DFT results

According to DFT (PBEsol), the PtCoO2 delafossite(11-20) surface (4.2 Å thin film) has a DOS within ~0.2 eV of EF of 0.903 states/eV per atom.
According to PET-OMat-S (machine-learned potential), CuAgAl2S4 in I-4 has a formation enthalpy of -0.78 eV atom⁻¹.